DFT results

## bare (110) face of molybdenum, reaction Ru(EtCp)2 → Ru(EtCp)* + EtCp* (Ru(EtCp)2 = bis(ethylcyclopentadienyl)ruthenium) at a full inhibitor layer of aniline (bound by aniline → C6H6N* + ½ H2; 2.6 per nm²), 1.54 nm² periodic slab model
optB88-vdW//r2SCAN+rVV10 results
remark: not checked against measurements; from a constrained structure, not a true saddle; its electronic state is in doubt
transition-state level, with the zero of energy at the separated reactants: 5.76 eV
ETS − EIS, with the adsorbed state as initial state (IS): 6.65 eV
change in transition-state energy on inhibition, inhibited minus uninhibited, most favourable site on each surface: 7.93 eV

## Ni(CH2CHCH) adsorbed on Ni/Si-terminated NiSi(111)
rev-vdW-DF2 results
q_Bader(ads): -1.51 e
work function shift on adsorption at 1 adsorbate per 1.16 nm²: -0.37 eV
highest harmonic vibrational frequency of the adsorbate: 3013 cm-1

## electron-impact ion-pair formation from gas-phase Si(SiH3)F giving Si(SiH3)⁺ and F⁻
PBE0-D3(BJ)//ωB97X-D3(BJ) results
remark: not checked against measurements
thermochemical threshold Eth(0 K): 10.32 eV

## tetragonal (P42/nmc) HfO2 with uncompensated vacancies on 1.56% of the O sites, clamped to the polar phase's (111) plane at +2% biaxial strain, in its own lowest orientation, Hf32O63 cell
r2SCAN results
remark: not checked against measurements; the tetragonal cell is distorted, and is tetragonal only on average
average ion-clamped dielectric constant ε∞: 4.81

## gaseous FeCp(CO)2, name: dicarbonyl(cyclopentadienyl)iron
PBE0-D3(BJ)//ωB97X-D3(BJ) results
remark: not checked against measurements
vertical ionization energy: 7.39 eV

## initially bare Ge(100), with buckled dimers (p(2×2)), after adsorbing 18.8 O per nm², reaction O(g) → O(surface), 1.28 nm² cell
rev-vdW-DF2//r2SCAN+rVV10 results
remark: r2SCAN+rVV10 missed its lab check on metals; a rebuilt layer, which a real surface needn't reach
ΔEr averaged over coverage from 0 to this value: -5.65 eV

## amorphous InZnO_x (In/Zn = 2/1), In atom (bonded to 6 O at 2.13 to 2.27 Å), melt-quench model no. 2, without defects
r2SCAN results
remark: such values missed their lab check, which had only other elements; a learned potential made the glass
C_Q (e²qQ/h) of ¹¹⁵In: 154 MHz
quadrupolar asymmetry: 0.87

## BN in F-43m, Ga on B's site, neutral
PBEsol results
Ga self-force constant (same in all directions): 36.9 eV/Å²

## TiN(111) terminated by a full O overlayer where the next N plane would sit, with one H per three O, reaction Mo(MeCp)(CO)2(NO) → Mo(MeCp)(CO)(NO)* + CO (Mo(MeCp)(CO)2(NO) = dicarbonyl(methylcyclopentadienyl)(nitrosyl)molybdenum), supercell area 0.93 nm², p_gas = 10 Pa
transition-state theory on optB88-vdW//r2SCAN+rVV10 results
remark: r2SCAN+rVV10 missed its lab check on sticking probabilities; with estimated vibrations
lg(r_net / s⁻¹) per site, competing pathways excluded, T = 150 °C: -10.9
lg(r_net / s⁻¹) per site, competing pathways excluded, T = 250 °C: -9.2
lg(r_net / s⁻¹) per site, competing pathways excluded, T = 350 °C: -8.0
lg(r_net / s⁻¹) per site, competing pathways excluded, T = 450 °C: -7.1

## monoclinic RhSi in P21/c, r2SCAN-relaxed structure, a < b < c
LAK results
resistivity-mean free path product ρλ in the constant-λ approximation (from the orientationally averaged conductivity): 100 ×10⁻¹⁶ Ω m²

## clean silicon (001) surface with a 2×1 reconstruction, reaction GeH4(g) → GeH3* + H* (dissociative adsorption) at facing atoms of two dimer rows (bare Si and bare Si), 2.36 nm² simulation cell
transition-state theory on rev-vdW-DF2//r2SCAN+rVV10 results
remark: r2SCAN+rVV10 missed its lab check on barriers; a state with two lone dangling bonds may have a lower, spin-polarized form
log10 r (r in s⁻¹ per free site), from the gas phase at 1 Torr and 600 °C: 4.3
log10 r (r in s⁻¹ per free site), from the gas phase at 1 Torr and 800 °C: 4.0
log10 r (r in s⁻¹ per free site), from the gas phase at 1 Torr and 1000 °C: 3.9

## gas-phase reaction BH2(OSiMe3) → BH2 + OSiMe3
a collision-limit estimate on PBE0-D3(BJ) results
remark: not checked against measurements
log10 of the upper-bound first-order rate constant (s⁻¹) in the high-pressure limit at 200 °C: -49.8
log10 of the upper-bound first-order rate constant (s⁻¹) in the high-pressure limit at 300 °C: -37.8
log10 of the upper-bound first-order rate constant (s⁻¹) in the high-pressure limit at 400 °C: -29.4